trigonal cobalt zinc oxide CoZn5O6 (space group P3m1, trigonal) by LAK => net magnetic moment 0.25 μB per atom
rhombohedral NiMn intermetallic (space group R-3m, rhombohedral) by vdW-DF2 (remark: doubtful: it relaxed to a cell whose proportions differ from the given one's by over 8%) => net magnetic moment 2.09 μB per atom
cubic cesium lithium molybdenum fluoride Cs2LiMoF6 (space group Fm-3m, cubic) by RPBE => net magnetic moment 0.30 μB per atom
iron telluride (FeTe), 2D sheet by PBEsol (remark: doubtful) => net magnetic moment 0.95 μB per atom
rhombohedral CoFe intermetallic (space group R-3m, rhombohedral) by r2SCAN => net magnetic moment 2.22 μB per atom [measured: CoFe (ordered CsCl type, Pm-3m): saturation moment per atom = 2.5 μB (298 K, atomically ordered, approximate value)]
tetragonal FePtPd3Ni3 intermetallic (space group P-4m2, tetragonal), [001], [100] shear strain component = +1.5% by PBE => net magnetic moment 0.80 μB per atom
CuNiF4 (space group Cmmm) by WC => net magnetic moment 0.33 μB per atom
orthorhombic Fe2CoNi9 intermetallic (space group Cmmm, orthorhombic) by LDA => net magnetic moment 1.06 μB per atom
orthorhombic chromium tin oxide Cr2SnO6 (space group Aea2, orthorhombic) by PBE+U => net magnetic moment 0.44 μB per atom
hexagonal rubidium manganese mercury fluoride RbMnHg3F9 (space group P-6c2, hexagonal) by PBE+U => net magnetic moment 0.00 μB per atom
Fe4Co5Ni (space group Cmmm) by PBE => net magnetic moment 1.96 μB per atom
hexagonal lutetium manganese carbide Lu3Mn2C6 (space group P6_3/m, hexagonal) by PBE => net magnetic moment 0.18 μB per atom
orthorhombic YNiAl3 intermetallic (space group Pnma, orthorhombic) by PBE => net magnetic moment 0.00 μB per atom
tetragonal Pb3CrO4F (space group I4/mcm, tetragonal) by PBE+U => net magnetic moment 0.00 μB per atom
trigonal Mo2IrCo intermetallic (space group P3m1, trigonal), under biaxial strain of +1% in the (0001) plane by LDA => net magnetic moment 0.15 μB per atom
tetragonal barium titanium ruthenium oxide Ba2TiRuO6 (space group P4/mmm, tetragonal), under biaxial strain of -2% in the (001) plane by PBEsol => net magnetic moment 0.00 μB per atom